Ga$_5$AlP$_5$As in P1, tellurium-for-phosphorus substitution (site 5 of 5), 1 out of 10 by TPSS (remark: doubtful: it includes the strain energy of another functional's geometry) -> energy of substitution 1.37 eV
HfZrMoRh intermetallic in F$\bar{4}$3m, nickel-for-rhodium substitution, 1 out of 8 by r²SCAN -> energy of substitution 1.10 eV
PtTe (platinum telluride) in P6$_3$/mmc, lithium-for-platinum substitution, 1 out of 16 by MACE-MPA-0 (machine-learned potential) -> energy of substitution -1.14 eV
antiperovskite Y$_3$AlC, nitrogen-for-carbon substitution, 1 out of 8 by optPBE-vdW -> energy of substitution -2.76 eV
Hf$_3$Co$_4$Ge$_4$ (hafnium cobalt germanide) in C2/m, tungsten-for-hafnium substitution (6-fold site), 1 out of 9 by optB88-vdW (remark: doubtful: it includes the strain energy of another functional's geometry) -> energy of substitution 2.79 eV
Hf$_3$InN (hafnium indium nitride) in Cmcm, lead-for-indium substitution, 1 out of 6 by HSE06 -> energy of substitution 0.43 eV
h-ditungsten trinitride, sulfur-for-nitrogen substitution (3-fold site), 1 out of 24 by rVV10 -> energy of substitution -1.58 eV
TiNbWAl$_5$ intermetallic in P4/mmm, gallium-for-aluminum substitution (next to 6 Al, 2 Nb, 2 Ti and 2 W), 1 out of 20 by GGA-PBEsol -> energy of substitution 0.07 eV
Mn5Si3-type Y$_5$Si$_3$, rhenium-for-silicon substitution, 1 out of 12 by AM05 (remark: doubtful: it includes the strain energy of another functional's geometry) -> energy of substitution 2.95 eV
Zr$_5$Co$_2$Ga intermetallic in I4/mcm, tin-for-gallium substitution, 1 out of 4 by PET-OMat-S (machine-learned potential) -> energy of substitution -0.02 eV
CrB-type tantalum monoboride, titanium-for-tantalum substitution, 1 out of 14 by BEEF-vdW (remark: doubtful: it includes the strain energy of another functional's geometry) -> energy of substitution -0.36 eV
MgCu2SiS4 in I-42m, Sb substituting for Si, 1 in 4 by WC (remark: doubtful: it includes the strain energy of another functional's geometry) -> energy of substitution 2.53 eV
In3GaP4 in P-4m2, Ge substituting for Ga, 1 in 4 by GGA-PBEsol (remark: doubtful) -> energy of substitution 1.18 eV
Ga$_3$Al$_3$P$_5$As in P2, tin-for-aluminum substitution (next to 1 As and 3 P), 1 out of 6 by MS0 (remark: doubtful: it includes the strain energy of another functional's geometry) -> energy of substitution 2.70 eV
NbNi$_2$Zn$_3$ intermetallic in P4/mmm, manganese-for-nickel substitution, 1 out of 8 by MACE-MPA-0 (machine-learned potential) -> energy of substitution 0.70 eV
AgCu$_2$AlS$_4$ (silver copper aluminum sulfide) in I$\bar{4}$2m, cadmium-for-aluminum substitution, 1 out of 4 by LDA (remark: doubtful: it includes the strain energy of another functional's geometry) -> energy of substitution 2.37 eV